Calculated properties

Compound & Symmetry & Case & Functional & Remark & Result \\
\hline
CuInSn & P4/nmm & neutral Cu-on-Sn antisite defect, 24-atom host supercell & r2SCAN meta-GGA & - & density of states within about 0.4 eV of the Fermi level 0.362 states/eV per atom \\
LaRh$_2$Cu$_4$ & I4/mmm & Zr at the La position, substituted fraction x = 1/4 & vdW-DF-C09 & - & density of states within about 0.4 eV of the Fermi level 0.774 states/eV per atom \\
TaCo$_2$ & Fd$\bar{3}$m & Hf at the Ta position, substituted fraction x = 1/8 & HSE12 & doubtful: the cells may be in different spin or electronic states, so their differences needn't come from the stated change & density of states within about 0.4 eV of the Fermi level 0.541 states/eV per atom; spin polarisation near the Fermi level 9.56 %; net spin moment of the cell 27.49 μB; largest spin moment on one atom 1.904 μB \\
Y$_4$BiAs$_2$Se & P2/m & Zr at the Y position (next to 3 As, 2 Bi and 1 Se), substituted fraction x = 1/16 & r2SCAN+SOC & - & density of states within about 0.4 eV of the Fermi level 0.300 states/eV per atom \\
LaAg$_2$Zn$_{10}$ & P$\bar{1}$ & neutral Ag-on-Zn antisite defect (next to 2 Ag, 1 La and 11 Zn), 26-atom host supercell & DFT (PBEsol) & - & density of states within about 0.4 eV of the Fermi level 0.382 states/eV per atom \\
NbW$_2$C$_3$ & P$\bar{6}$m2 & S at the C position (next to 6 W), substituted fraction x = 1/12 & N12 & - & density of states within about 0.4 eV of the Fermi level 0.316 states/eV per atom \\
La2TiIr4Ge3 & P-4m2 & neutral Ir vacancy (site 2 of 3), 30-atom cell & SCAN+rVV10 & - & density of states within about 0.4 eV of the Fermi level 0.685 states/eV per atom \\
WTiIr$_2$O$_8$ & Cmm2 & neutral O vacancy defect (site 2 of 4), 24-atom host supercell & DFT (PBEsol) & - & density of states within about 0.4 eV of the Fermi level 0.172 states/eV per atom \\
TaNb$_3$W$_3$Mo & R3m & - & HSE06 hybrid DFT & - & density of states within about 0.4 eV of the Fermi level 0.647 states/eV per atom \\
Ge$_4$Si$_{11}$C & Cm & - & DFT-LDA & - & density of states within about 0.4 eV of the Fermi level 0.061 states/eV per atom \\
ordered Sr$_{0.25}$Ca$_{0.75}$Au & P4/mmm & - & MS-B86bl & - & density of states within about 0.4 eV of the Fermi level 0.604 states/eV per atom \\
NbSn$_2$S$_6$ & - & neutral Sn vacancy defect in a sheet, 36-atom host supercell & r2SCAN+D3(BJ)-ATM & - & density of states within about 0.4 eV of the Fermi level 0.341 states/eV per atom \\
Ti$_2$Ni$_3$Si$_4$ & P$\bar{3}$m1 & Ta at the Ti position, substituted fraction x = 1/8 & MS0 & - & density of states within about 0.4 eV of the Fermi level 0.391 states/eV per atom \\
HfZr$_2$S$_3$Te$_3$ & P1 & Se at the S position (next to 2 Hf and 1 Zr), substituted fraction x = 1/12 & HSEsol & - & density of states within about 0.4 eV of the Fermi level 0.125 states/eV per atom \\
Ta$_2$NbC$_3$ & P$\bar{3}$m1 & - & DFT (PBEsol) & - & density of states within about 0.4 eV of the Fermi level 0.310 states/eV per atom \\
MgY$_4$Ag$_5$ & P4/mmm & - & DFT (PBEsol) & - & density of states within about 0.4 eV of the Fermi level 0.750 states/eV per atom \\
Cu4O3 & I41/amd & Be substituting for Cu (4-fold site), 12.5% Be & DFT (PBEsol) & doubtful: the cells may be in different spin or electronic states, so their differences needn't come from the stated change & density of states within about 0.4 eV of the Fermi level 0.350 states/eV per atom; spin polarisation near the Fermi level -18.88 %; net spin moment of the cell 0.842 μB; largest spin moment on one atom 0.380 μB \\
SrLi$_2$AlSe$_4$ & I222 & - & r2SCAN meta-GGA & - & density of states within about 0.4 eV of the Fermi level 0.696 states/eV per atom \\
ordered Fe$_5$Ga$_{0.5}$Al$_{2.5}$ & C2 & neutral Al-on-Fe antisite defect (14-fold site), 32-atom host supercell & r2SCAN meta-GGA & - & density of states within about 0.4 eV of the Fermi level 0.582 states/eV per atom; spin polarisation near the Fermi level -47.48 %; net spin moment of the cell 41.75 μB; largest spin moment on one atom 2.633 μB \\
TaMo$_3$Se$_7$Cl & Cm & far configuration & MS0 & - & density of states within about 0.4 eV of the Fermi level 0.302 states/eV per atom \\
La$_3$Y$_2$Sn$_3$ & P6$_3$/mcm & - & rMS-RPBEl & - & density of states within about 0.4 eV of the Fermi level 0.913 states/eV per atom \\
cubic Laves phase NbCo$_2$ & - & Ga at the Co position, substituted fraction x = 1/16 & r2SCAN meta-GGA & - & density of states within about 0.4 eV of the Fermi level 1.362 states/eV per atom \\
Ba$_2$Pd$_6$AlB & C2/m & neutral H interstitial defect, 30-atom host supercell & DFT (PBEsol) & doubtful: it relaxed to a cell whose proportions differ from the given one's by over 8% & density of states within about 0.4 eV of the Fermi level 0.375 states/eV per atom \\
YZnGa2 & P4/mmm & Lu substituting for Y, 1 in 8 & r2SCAN meta-GGA & - & density of states within about 0.4 eV of the Fermi level 0.313 states/eV per atom \\
infinite-layer CaCuO$_2$ & - & Hf at the Ca position, substituted fraction x = 1/8 & r2SCAN meta-GGA & - & density of states within about 0.4 eV of the Fermi level 0.159 states/eV per atom \\
NiAs-type aluminum arsenide & P6$_3$/mmc & Zr at the Al position, substituted fraction x = 1/18 & DFT-LDA & doubtful & density of states within about 0.4 eV of the Fermi level 0.188 states/eV per atom \\
TaRhCu$_4$ & F$\bar{4}$3m & neutral Rh vacancy defect, 24-atom host supercell & N12 & - & density of states within about 0.4 eV of the Fermi level 0.455 states/eV per atom \\
Ti$_3$O$_4$ & I4/mmm & S at the O position (4-fold site), substituted fraction x = 1/20 & HSE06 hybrid DFT & doubtful: the cells may differ in a second way, such as a distortion that only some of them made, so their differences needn't come from the stated change & density of states within about 0.4 eV of the Fermi level 0.210 states/eV per atom \\
MnPd$_{12}$Au$_3$ & P4/mmm & - & DFT (PBEsol) & - & density of states within about 0.4 eV of the Fermi level 1.201 states/eV per atom; largest spin moment on one atom 3.907 μB \\
Pd2Cu2Sn & C2/m & Ni substituting for Pd, 1 in 12 & HSE06 hybrid DFT & - & density of states within about 0.4 eV of the Fermi level 0.296 states/eV per atom \\
TiHf$_2$TaSe$_8$ & P2/m & - & r2SCAN+D3(BJ) & - & density of states within about 0.4 eV of the Fermi level 0.331 states/eV per atom; shear modulus (Hill average) 26.97 GPa; Young's modulus (Hill average) 65.16 GPa; Poisson's ratio (Hill average) 0.208 \\
ordered RuCl2.5I0.5 & Amm2 & neutral missing Cl atom (site 1 of 3), 32-atom cell & r2SCAN+D3(BJ) & - & density of states within about 0.4 eV of the Fermi level 0.689 states/eV per atom \\